DFT results

According to PBEsol, Sb substituting for P (next to 4 In) in In3Ga4P4As3 in R3m (1 in 12) (remark: doubtful: it relaxed to a cell whose proportions differ from the given one's by over 8%) has a substitutional energy of 0.81 eV.

At the r2SCAN+rVV10 level, As substituting for Te in PdTe in R-3m (1 in 14) shows a substitutional energy of 0.51 eV.

At the PBEsol level, zinc substituting for aluminum (site 2 of 2) in rhombohedral Al1 As3 Ga2 in R3 (1 in 4) shows a substitutional energy of 0.98 eV.

According to r2SCAN+SOC, lead substituting for aluminum in tetragonal Al4 Ir3 Rh1 in I4/mmm (1 in 16) (remark: doubtful: it includes the strain energy of another functional's geometry) has a substitutional energy of 4.83 eV.

At the PET-OMat-S (machine-learned potential) level, Sn substituting for Cu (site 1 of 2) in Cu3AsS4 in I-42m (1 in 12) shows a substitutional energy of 0.75 eV.

At the PBEsol level, silicon substituting for phosphorus (site 4 of 4) in triclinic Ga6 In1 P7 in P1 (1 in 21) (remark: doubtful) shows a substitutional energy of 1.71 eV.

According to PBEsol, fluorine substituting for chlorine in trigonal Cl6 K1 Li1 Pd1 in P312 (1 in 36) has a substitutional energy of -1.45 eV.

According to HSE06, phosphorus substituting for bismuth (site 2 of 2) in triclinic As2 Bi3 La6 Sb1 in P-1 (1 in 9) (remark: doubtful: it includes the strain energy of another functional's geometry) has a substitutional energy of -0.59 eV.